In₆P₄SbAs (Cm) | PET-MAD-S 1.6+D3(BJ) (machine-learned potential) | volume 27 Å3/atom
Ga₃AlAsSb₂P (Pm) | HSE06 hybrid DFT | volume 25 Å3/atom
Na₂Te₅ (C2/m) | PET-OMAD-S (machine-learned potential) (remark: doubtful: it relaxed to a cell whose proportions differ from the given one's by over 8%) | polycrystalline shear modulus in the Voigt-Reuss-Hill approximation 6.51 GPa | VRH-averaged elastic modulus E 17.79 GPa | VRH Poisson's ratio 0.366 | longitudinal sound speed in the polycrystalline material 2.476 km/s | v_t (polycrystal) 1.138 km/s | Debye temperature from elastic constants 119.9 K
La₄SeO (Cm) | DFT-LDA | density of states within about 0.4 eV of the Fermi energy 1.090 states/eV per atom